First-principles data

With DFT-PBEsol, we obtain for YCuSTe(010) surface in P2$_{1}$/c, No. 14 (11.0 Å film) an E$_{vac}$ − E$_{CBM}$ of 4.78 eV.
With DFT-r2SCAN, we obtain for CoTeO$_{3}$(100) surface in Pnma, No. 62 (12.0 Å film) (remark: not the ground state) an E$_{vac}$ − E$_{CBM}$ of 4.63 eV.
Calculations on Zr$_{2}$PtSi$_{2}$(100) surface in P4/mbm, No. 127 (6.3 Å film) with DFT-PBEsol yield an E$_{vac}$ − E$_{CBM}$ of 3.74 eV.
Calculations on a (110) film of CdSiSb2 (about 9 Å thick (on the ordered crystal's own axes), with Bi for the outermost Sb) with DFT-HSE06 yield an E$_{vac}$ − E$_{CBM}$ of 4.08 eV.